DFT results

When S_{O}–Si_{Hf} in monoclinic HfO2 (P21/c, #14) (charge 0, on the O site with 4 Hf at 2.14 to 2.25 Å, atom: Si with 4 O at 1.67 to 1.84 Å and 1 S at 2.20 Å, part of the defect) is calculated with r²SCAN, the ground-state partial charge on silicon from Bader analysis is 3.11 e.
We ran r²SCAN on antisite C on the Si sublattice complexed with a vanadium-on-Si substitution in 4H-SiC (4H polytype, charge +1, on the Si site with 4 C at 1.88 to 1.89 Å and the Si site with 4 C at 1.89 to 1.90 Å, atom: Si with 4 C at 1.87 to 1.92 Å, 3.0 Å from the defect) and found that its ground-state partial charge on silicon from Bader analysis is 2.70 e and its shift in the QTAIM atomic charge of Si from its value in the defect-free crystal is -0.04 e.
When a Si atom (in C6H18N3Si; bonded to H and 3 N, and to N of the surface) of reacted SiH(NMe2)3 (split into C6H18N3Si (on N and Si) and H (on N)) on β-Si3N4 (0001) surface without adsorbates (adsorption density 0.67 nm⁻²) is calculated with r²SCAN on r²SCAN+rVV10 geometries (remark: the surface is metastable, as it has a lower form; other products may be lower), the Bader effective charge of silicon in the ground state is 2.91 e, the Bader atomic charge q(Si) in the core-hole final state, hole charge counted is 2.45 e and the ΔN_Bader of the adsorbate (core-hole state minus ground state, overestimates charge transfer) is 0.44.
When a Si atom (in H5N2Si; bonded to 2 H and N, and to O of the surface) of the adsorbed product of the step O-SiH3* + N2H4 → O-SiH2(NHNH2)* + H2 (earlier: SiH3(NiPr2) binds at O-H and loses NiPr2 as HNiPr2) on hydroxylated α-cristobalite SiO2(101) (single silanols, 4.9 OH/nm²) (adsorption density 0.61 nm⁻²) is calculated with r²SCAN on r²SCAN+rVV10 geometries (remark: the product may have lower forms), the Bader effective charge of silicon in the ground state is 2.91 e, the Bader atomic charge q(Si) in the core-hole final state, hole charge counted is 2.54 e and the ΔN_Bader of the adsorbate (core-hole state minus ground state, overestimates charge transfer) is 0.22.
We ran r²SCAN on r²SCAN+rVV10 geometries on a surface Si atom (bonded to 3 Si, and to C of the adsorbate; 1.9 Å below the adsorbate-free surface's top heavy atom) beside reacted C2H4 (turned into C3H7 (with CH3 from the slab, on Si)) on Si(111), with one CH3 on each top Si atom (coverage 0.87 per nm²) (remark: other products may be lower) and found that its Bader effective charge of silicon in the ground state is 0.74 e and its Bader atomic charge q(Si) in the core-hole final state, hole charge counted is -0.79 e.
When a Si atom (in F3Si; bonded to 3 F, and to O of the surface) of reacted SiF4 (split into F3Si (on Ga and O) and F (on Ga)) on bare β-Ga2O3(010) (coverage 0.73 per nm²) is calculated with r²SCAN on r²SCAN+rVV10 geometries (remark: the surface is metastable, as it has a lower form; other products may be lower), the Bader effective charge of silicon in the ground state is 3.24 e, the Bader atomic charge q(Si) in the core-hole final state, hole charge counted is 3.55 e and the ΔN_Bader of the adsorbate (core-hole state minus ground state, overestimates charge transfer) is 0.32.
When a Si atom (in C4H12NSi; bonded to 2 H and N, and to 3 O of the surface) of the adsorbed product of the step O-H* + SiH2(NEt2)2 → O-SiH2(NEt2)* + HNEt2 on chlorinated α-Al2O3(0001) surface holding 5.1 bridging OH and 5.1 terminal Cl per nm² (adsorption density 0.73 nm⁻²) is calculated with r²SCAN on r²SCAN+rVV10 geometries (remark: the product may have lower forms), the Bader effective charge of silicon in the ground state is 2.99 e, the Bader atomic charge q(Si) in the core-hole final state, hole charge counted is 2.59 e and the ΔN_Bader of the adsorbate (core-hole state minus ground state, overestimates charge transfer) is 0.54.